Calculated properties

1. Zr4PN2S [P-6m2, #187]: r²SCAN S 3p orbital occupancy per atom 4.6, occupied S 3p band centre relative to E_F -5.65 eV
2. Sc3Pt4In4 [Immm]: r²SCAN In 5p orbital occupancy per atom 2.2, occupied In 5p band centre relative to E_F -3.51 eV
3. Pd5Au2Al [I4/mmm]: r²SCAN Pd 4d orbital occupancy per atom 9.4, occupied Pd 4d band centre relative to E_F -2.53 eV, Au 5d orbital occupancy per atom 9.7, occupied Au 5d band centre relative to E_F -4.08 eV, Al 3p orbital occupancy per atom 1.9, occupied Al 3p band centre relative to E_F -3.85 eV
4. Au3Rb6IBr2 [C2/m, #12]: r²SCAN+rVV10 Rb 4p orbital occupancy per atom 6.0, occupied Rb 4p band center relative to the valence band maximum -9.81 eV, Au 5d orbital occupancy per atom 10, occupied Au 5d band center relative to the valence band maximum -1.07 eV, I 5p orbital occupancy per atom 5.7, occupied I 5p band center relative to the valence band maximum -1.00 eV